GaPHCl [P-3m1]; HSE06+D3; calculated smallest direct gap 2.83 eV; calculated band gap with SOC 2.80 eV; density 2.81 g/cm³; energy relative to the most stable decomposition products 103 meV atom⁻¹
barium strontium vanadium oxide (Ba₆Sr₄V₆O₂₅) [P1]; HSE; calculated bandgap energy 3.68 eV
potassium hafnium sulfide (KHf₂S₄) [P2₁/m]; GGA-PBEsol; magnetic moment 0.00 μB per atom
Y₆Zr₃N₈F₂ [P-1]; r²SCAN+rVV10; volume per atom 14.4 Å³ per atom
hafnium tungsten nitride (HfW₃N₆) [P6₃/mcm]; r²SCAN; volume per atom 11.8 Å³ per atom
lithium lanthanum arsenide (Li₃LaAs₂) [R-3m]; r²SCAN; elastic shear modulus 32 GPa; elastic modulus (E) 79 GPa
Y-Ni-Cu compound Y₂NiCu₃ [P2₁/m]; GGA-PBEsol; magnetic moment 0.00 μB per atom
CuCd₂₆Se₂₆Br [F-43m]; r²SCAN; elastic shear modulus 15 GPa; elastic modulus (E) 41 GPa
strontium niobium oxide (Sr₂Nb₂O₇) [Fd-3m]; r²SCAN; E_f -3.13 eV per atom
K₄Cu₂Te₂S [C2/c], (111) surface; r²SCAN; surface energy γ 0.20 J/m^2
FeAl₅B₃As₈O₃₂(AsO₄) [C2], neutral oxygen vacancy defect, O-rich; r²SCAN+U; E_form 2.51 eV
Be₂BPN₄ [I-42m]; r²SCAN; elastic shear modulus 241 GPa; elastic modulus (E) 562 GPa
NaTlAs₄O₁₂ [C2/m], (011) surface; band alignment in G0W0 (on r²SCAN's bands) (remark: about 0.7 eV less on a face of like energy); quasiparticle ionisation energy (IE) from G_0W_0 10.06 eV; EA (G0W0, most stable surface) 6.38 eV
La4Ni3Au [Pmm2], (001) surface; RPBE; ΔE_O (RPBE) -1.91 eV; ΔE_C (RPBE) 2.12 eV; carbon adsorption energy minus oxygen adsorption energy calculated with the RPBE functional 4.03 eV
LiZnBeAlS₄ [P2₁]; r²SCAN; E_f -1.26 eV per atom
CrHfNb10Te16 [Pm]; r²SCAN; elastic shear modulus 34 GPa; elastic modulus (E) 84 GPa
BaSrSn [Pnma]; r²SCAN+rVV10; density 4.67 g/cm³; energy relative to the most stable decomposition products -22 meV atom⁻¹; atomization energy per atom 3.35 eV per atom
double perovskite Ca₃TeO₆; r²SCAN; stabilization energy due to electron self-trapping 0.99 eV; electron polaron level depth (E_CBM − ε_pol) 2.52 eV; self-trapping energy of a metal- or metalloid-centered electron polaron 0.99 eV
CaCoO(AsO4) [C2/c], no spin; r²SCAN; E_f -1.85 eV per atom
RbTl₃Cr₂V₂Cl₁₂ [Pm], (110) surface; r²SCAN (remark: may be polar); surface energy γ 0.17 J/m^2
thorium hafnium oxide (Th₃HfO₈) [P2₁/c]; r²SCAN; E_f -4.07 eV per atom
Ba2Sb7I [P213]; r²SCAN; magnetic moment 0.00 μB per atom
MgInAsTe [Pmn2₁]; r²SCANh; calculated bandgap energy 1.65 eV
BiOS [I4/mmm]; r²SCAN+rVV10; volume per atom 18.7 Å³ per atom